{"compound": "Au2NbTi3C2", "space_group": "P3m1, no. 156", "method": "DFT (r2SCAN)", "unscreened Drude ħω_p [eV]": 2.98, "minimum Drude plasma frequency over polarization directions [eV]": 2.65, "lowest-energy plasmon [eV]": 13.34, "Q_LSP (−ε′/ε″) at 633 nm": 0.01, "fraction of incident sunlight absorbed by an opaque specimen [%]": 42, "T_vis of a 10 nm film [%]": 26}
{"compound": "InAgCu3", "space_group": "C2/m, no. 12", "method": "DFT (r2SCAN)", "unscreened Drude ħω_p [eV]": 5.92, "minimum Drude plasma frequency over polarization directions [eV]": 5.48, "lowest-energy plasmon [eV]": 10.35, "Q_LSP (−ε′/ε″) at 633 nm": 1.3, "fraction of incident sunlight absorbed by an opaque specimen [%]": 24, "T_vis of a 10 nm film [%]": 31}
{"compound": "Bi2InPd7Sb2", "space_group": "C2/m, no. 12", "method": "DFT (r2SCAN)", "unscreened Drude ħω_p [eV]": 4.19, "minimum Drude plasma frequency over polarization directions [eV]": 2.41, "lowest-energy plasmon [eV]": 13.33, "Q_LSP (−ε′/ε″) at 633 nm": 0.64, "fraction of incident sunlight absorbed by an opaque specimen [%]": 31, "T_vis of a 10 nm film [%]": 23}
{"compound": "Pd4CaAs2", "space_group": "Cmmm, no. 65", "method": "DFT (r2SCAN)", "unscreened Drude ħω_p [eV]": 4.19, "minimum Drude plasma frequency over polarization directions [eV]": 4.01, "lowest-energy plasmon [eV]": 13.10, "Q_LSP (−ε′/ε″) at 633 nm": 0.19, "fraction of incident sunlight absorbed by an opaque specimen [%]": 41, "T_vis of a 10 nm film [%]": 34}
{"compound": "Zn4AuLa2Ge3", "space_group": "P-4m2, no. 115", "method": "DFT (r2SCAN)", "unscreened Drude ħω_p [eV]": 3.46, "minimum Drude plasma frequency over polarization directions [eV]": 1.38, "lowest-energy plasmon [eV]": 13.29, "fraction of incident sunlight absorbed by an opaque specimen [%]": 43, "T_vis of a 10 nm film [%]": 19, "width of the hyperbolic frequency range [eV]": 0.00}
{"compound": "ZnNi4Y2As3", "space_group": "P-4m2, no. 115", "method": "DFT (r2SCAN)", "unscreened Drude ħω_p [eV]": 4.15, "minimum Drude plasma frequency over polarization directions [eV]": 3.68, "lowest-energy plasmon [eV]": 17.18, "fraction of incident sunlight absorbed by an opaque specimen [%]": 47, "T_vis of a 10 nm film [%]": 34, "width of the hyperbolic frequency range [eV]": 0.00}
{"compound": "AmLa2", "space_group": "R-3m, no. 166", "method": "DFT (r2SCAN)", "unscreened Drude ħω_p [eV]": 2.93, "lowest-energy plasmon [eV]": 9.84, "Q_LSP (−ε′/ε″) at 633 nm": 0.34, "fraction of incident sunlight absorbed by an opaque specimen [%]": 36, "T_vis of a 10 nm film [%]": 20, "width of the hyperbolic frequency range [eV]": 0.00}
{"compound": "SnPd7Sb2Te2", "space_group": "I4/mmm, no. 139", "method": "DFT (r2SCAN)", "unscreened Drude ħω_p [eV]": 4.51, "minimum Drude plasma frequency over polarization directions [eV]": 1.71, "lowest-energy plasmon [eV]": 14.94, "Q_LSP (−ε′/ε″) at 633 nm": 0.70, "fraction of incident sunlight absorbed by an opaque specimen [%]": 32, "T_vis of a 10 nm film [%]": 26}